First-principles data

r2SCAN predicts that F on O's site in amorphous InGaZnO4 (charge +1, as a fluoride ion, with F bonded to Ga at 1.86 Å, In at 2.31 Å, Zn at 2.41 Å) (remark: a learned potential made the glass) has a highest harmonic wavenumber of the defect with the host atoms frozen of 468 1/cm and a Bader charge q_Bader of that F of -0.79 e.